Calculated properties

r2SCAN+rVV10 predicts that SeSn2Te (Pmn21) has a formation energy from the elements of -0.36 eV atom⁻¹.